r2SCAN+rVV10 run on TlSnTeBr (R3m) finished: net magnetization = 0.00 μB per atom
DFT-r2SCAN run on Li2CuGe2 (I41/amd) finished: net magnetization = 0.00 μB per atom
DFT-r2SCAN run on TaCoGe (F-43m) finished: net magnetization = 0.00 μB per atom
optB86b-vdW run on SnI2 (tin(II) iodide) (Pmma) finished: net magnetization = 0.00 μB per atom
DFT-r2SCAN run on Th3TlN (Pm-3m) finished: net magnetization = 0.00 μB per atom
DFT-HSE06 run on LiBa2CuH6 (Fm-3m) finished: net magnetization = 0.00 μB per atom
r2SCAN+rVV10 run on SD-Li2PO2N finished: net magnetization = 0.00 μB per atom
DFT-r2SCAN run on BaSb2O6 (barium antimonate) (P-31m) finished: net magnetization = 0.00 μB per atom
r2SCAN+rVV10 run on SeO2 (selenium dioxide) (Pbcm) finished: net magnetization = 0.00 μB per atom
DFT-r2SCAN run on Cs2CaSnO4 (P21/m) finished: net magnetization = 0.00 μB per atom
DFT-r2SCAN run on KVMoO6 (Cm) finished: net magnetization = 0.00 μB per atom
DFT-r2SCAN run on CaAg2 (I4/mmm) finished: net magnetization = 0.00 μB per atom
r2SCAN+rVV10 run on NaCl-type neodymium nitride (remark: 4f moments left out) finished: net magnetization = 0.00 μB per atom; vs observed: saturation moment per atom = 1.55 μB (NaCl type, 0 K)
DFT-r2SCAN run on SrSmCoO4 (I4mm) (remark: 4f moments left out) finished: net magnetization = 0.00 μB per atom
DFT-PBEsol run on Li3Mg2Pd3Ge3 (P3m1) finished: net magnetization = 0.00 μB per atom
DFT-r2SCAN run on Ho2Ni2AlB6 (Cmmm) (remark: 4f moments left out) finished: net magnetization = 0.00 μB per atom
DFT-r2SCAN run on LaAgAl4Ge2 (R-3m) finished: net magnetization = 0.00 μB per atom
DFT-r2SCAN run on BiF (P-3m1) finished: net magnetization = 0.00 μB per atom
r2SCAN+rVV10 run on MoO3·H2O (C2) finished: net magnetization = 0.00 μB per atom
r2SCAN+D4 run on Br2O (dibromine monoxide) (Pna21) finished: net magnetization = 0.00 μB per atom
DFT-HSE06 run on LiHfON (Pmmn) finished: net magnetization = 0.00 μB per atom
DFT-r2SCAN run on CsPbH (P4/nmm) finished: net magnetization = 0.00 μB per atom
rev-vdW-DF2 run on HfClF3 (Cmcm) finished: net magnetization = 0.00 μB per atom
r2SCAN+D4 run on MoO2Cl2 (molybdenum dichloride dioxide) (Cc) finished: net magnetization = 0.00 μB per atom
DFT-r2SCAN run on Y3Ge3Si2 (P-62m) finished: net magnetization = 0.00 μB per atom
DFT-HSE06 run on orthorhombic bismuth triborate finished: net magnetization = 0.00 μB per atom
DFT-r2SCAN run on CsSbF4 (cesium tetrafluoroantimonate(III)) (P21) finished: net magnetization = 0.00 μB per atom
DFT-r2SCAN run on La4OsBr4 (C2/c) finished: net magnetization = 0.00 μB per atom
r2SCAN+rVV10 run on Li3MgF2 (R-3m) finished: net magnetization = 0.00 μB per atom
DFT-r2SCAN run on CaAs3 (C2/m) finished: net magnetization = 0.00 μB per atom
DFT-r2SCAN run on LiLuSi (P-62m) finished: net magnetization = 0.00 μB per atom
r2SCAN+rVV10 run on ZrNiAl-type ScRuSi finished: net magnetization = 0.00 μB per atom